DFT results

r2SCAN predicts that orthorhombic CoTa2B2 (space group Immm, No. 71) has a theoretical density of 13.43 g/cc, a cohesive energy Ec of 7.30 eV per atom and a total density of states (TDOS) at EF of 0.38 per eV per atom.
r2SCAN+rVV10 gives the (001) face of monoclinic PbLiRbO3 (space group P21/m, No. 11) a surface energy γ of 0.57 J/m².
r2SCAN gives tetragonal MoTaTi (space group I4mm, No. 107) a cell volume per atom of 16.7 A^3/atom.
r2SCAN gives Zr3Fe8Cu (space group R3m) a largest local moment of 2.52 Bohr magnetons, a volume magnetization μ0M of 1.05 T, an unsigned degree of spin polarisation at EF of 30 % and an energy of the lowest non-ferromagnetic order relative to the ferromagnetic state of 28 meV per magnetic atom.